Simulation summary

[r2SCAN meta-GGA] amorphous InGaZnO4 of low density (5.53 g/cm³), Ga atom (bonded to 4 O at 1.78 to 1.90 Å), defect-free, quenched sample 7 (remark: such values missed their lab check; a learned potential made the glass): nuclear quadrupole coupling constant C_Q of ⁷¹Ga = -15.4 MHz, electric field gradient asymmetry parameter = 0.49